First-principles data

* rutile-type ZrO2 (space group P42/mnm), (100) surface, 9.7 Å film: GGA-PBE ionization potential (IP) 7.24 eV